monoclinic intermetallic CaMn<sub>2</sub>Bi<sub>2</sub>(010) surface (P2<sub>1</sub>/m, #11), 4.0 Å thick film by PBEsol+SOC (remark: not the ground state) → electron work function 4.07 eV
tetragonal MnGaGe (manganese gallium germanide) (I4/mmm, #139), (001) face, 5.7 Å thick film by GGA-PBEsol → electron work function 4.77 eV
Sr2P (Fd-3m), (001) surface, 6.2 Å film by HSE → electron work function 2.70 eV
Sc2Co2Si (Immm), (100) surface, 3.8 Å film by HSE → electron work function 3.60 eV